DFT results

orthorhombic Rb2NiSb2 (1 0 0) surface in Cmcm, 7.3 Å film; r2SCAN+rVV10; electron affinity χ: 1.8 eV
rhombohedral K4Hf3TiS8 in R-3m; r²SCAN; density: 4.777 g/cm3; mean NN distance: 2.693 Å; unit-cell parameter a: 7.369 Å; cell length c: 22.09 Å; average distance from Hf to its 6 nearest neighbors: 2.579 Å; average distance from Ti to its 6 nearest neighbors: 2.552 Å
TiAl3-type Pd3In, substitutional Ir on the In site, 1 in 8; HSE06; DOS within ~0.4 eV of EF: 0.409 states/eV per atom
hexagonal CaIr2Al9 in P6/mmm, substitutional Cu on the Ir site, 25% Cu; r2SCAN-L; DOS within ~0.4 eV of EF: 0.260 states/eV per atom
tetragonal WPd6Zn in P4/mmm, neutral W antisite on the Zn site, 32-atom cell; r²SCAN; DOS within ~0.4 eV of EF: 0.712 states/eV per atom
tetragonal La5Ag2In in I4/mcm, neutral La self-interstitial, 32-atom cell; OFR2; DOS within ~0.4 eV of EF: 1.219 states/eV per atom
SrPtIn4 in Cmcm, (110) surface, 13.2 Å film; GGA-PBEsol; surface energy per unit area: 0.9 J m⁻²
orthorhombic In2AlN2As (1 0 0) surface in Imm2, 7.3 Å film; SevenNet-0 (machine-learned potential); surface energy per unit area: 0.6 J m⁻²
tetragonal Ta3Al2 (1 0 0) surface in P4/mbm, 6.9 Å film; MGGAC; DOS within ~0.2 eV of EF: 0.721 states/eV per atom
triclinic Ga5Al2Sb7 in P1, substitutional Cd on the Ga site (site 1 of 3), 1 in 10; r²SCAN; substitution energy: 0.7 eV
tetragonal Sn2GeSi (1 1 0) surface in I-42d, 8.6 Å film, hydrogen-capped; r²SCAN; ionisation energy: 4.7 eV
monoclinic InGa7Sb8 in Cm; r²SCAN; computed gap between the highest occupied and lowest unoccupied levels: 0.113 eV
trigonal AgAlS2 in P3m1; GW (G₀W₀@r2SCAN); computed largest spacing between adjacent energy levels near the Fermi level: 2.842 eV; computed gap between the highest occupied and lowest unoccupied levels: 2.842 eV; vs observed: AgAlS2 (chalcopyrite, I-42d): band gap = 3.13 eV
Co7Pd4Ni3 in P3m1; GGA-PBEsol; DOS within ~0.4 eV of EF: 1.153 states/eV per atom; spin polarisation near the Fermi level: -56.93 %; Hill shear modulus: 84.74 GPa; Young's modulus (Voigt–Reuss–Hill average): 225.5 GPa; C11: 364.7 GPa; C12: 169.8 GPa
tetragonal Fe4Pt5 in I4/mmm; PET-OMat-S (machine-learned potential); bulk modulus K: 193 GPa
ScMnSi in P4/nmm; HISS (remark: doubtful); average volume per atom: 18 Å3/atom
trigonal MgI2 in P3m1, 2D form, 2 layers; HSEsol; ionisation energy: 7.1 eV
orthorhombic Rb2CdPb in Cmcm; PBEsol+D3(BJ) (remark: doubtful: it includes the strain energy of another functional's geometry); formation energy: -0.1 eV per atom
triclinic Ni12P5 in P-1, neutral Ni vacancy (12-fold site), 34-atom cell, P-rich; LDA (remark: doubtful: it includes the strain energy of another functional's geometry); formation energy E_f: 0.1 eV
monoclinic Zr2CoS4 in Cm; GGA-PBEsol; unit-cell parameter a: 13.01 Å; cell parameter along the b axis: 3.579 Å; cell length c: 6.197 Å; density: 4.802 g/cm3; mean NN distance: 2.324 Å; conventional unit cell angle β: 117.6 degrees
trigonal Cd4Se3Te in P3m1, neutral Cd antisite on the Te site (site 1 of 2), 48-atom cell, from the pure elements; r²SCAN (remark: doubtful); formation energy E_f: 3.1 eV
monoclinic In6AlP3As4 in Cm, substitutional S on the As site (site 4 of 4), 1 in 12; MS1; DOS within ~0.4 eV of EF: 0.370 states/eV per atom
monoclinic CsKSr2STe2 in Cm; r²SCAN; average volume per atom: 41 Å3/atom
Pd2Si in P4/nmm, (100) surface, 5.6 Å film; LDA; E_vac − EF: 4.7 eV; vs observed: Pd2Si (P-62m): work function = 5.1 eV
trigonal Ga5AlN5As in P3, neutral Ga vacancy (site 3 of 3), 36-atom cell, from the pure elements; r²SCAN; formation energy E_f: 6.9 eV
cubic SrLaAuGe in F-43m; r²SCAN; DOS within ~0.4 eV of EF: 0.271 states/eV per atom
orthorhombic TiFeSi in Pnma, neutral Si vacancy, 24-atom cell, from the pure elements; BEEF-vdW (remark: doubtful: it includes the strain energy of another functional's geometry); formation energy E_f: 4.0 eV
tetragonal CaRhSb2 (1 0 1) surface in P4/nmm, 7.9 Å film; v2-sregTM; E_vac − EF: 4.3 eV
tetragonal Ti4MoCu3 in P4/mmm, substitutional Mn on the Mo site, 1 in 4; GGA-PBEsol; substitution energy: -0.3 eV
monoclinic NiWO4 (0 1 0) surface in P21/c, 7.0 Å film; BEEF-vdW (remark: doubtful: it includes the strain energy of another functional's geometry); surface energy per unit area: 0.7 J m⁻²
tetragonal Ta5RhPt4 (1 0 1) surface in P4/mmm, 11.1 Å film; HSE06; DOS within ~0.2 eV of EF: 0.648 states/eV per atom
GaAl3P2Sb2 in Cm; HSE06; unit-cell parameter a: 13.58 Å; cell parameter along the b axis: 4.110 Å; cell length c: 7.126 Å; density: 3.867 g/cm3; mean NN distance: 2.446 Å; conventional unit cell angle β: 100.0 degrees